According to EV93, In3Na2TiO6 (space group C2/m) has a net magnetization of 0.08 μB/atom.
At the HSE06 level, KYIn2Cl6 (space group R3) (+1.5% shear strain between [1-100] and [0001]) shows a calculated band gap of 4.69 eV.
According to HSE06, Ca4Zr3O10 (space group I4/mmm) (P = 6 GPa) has a calculated min. direct gap of 5.175 eV.
At the PBEsol level, Cd5S4Te (space group I-4) shows a harmonic mean of the directional hole effective masses of 0.240 m₀.